DFT results

Crystal	Symmetry	Method	Magnitude of the Zn quadrupole coupling constant [MHz]	max. NQR freq. (Zn) [MHz]
CuZnPdO4	No. 74	r2SCAN+U	3.42	1.03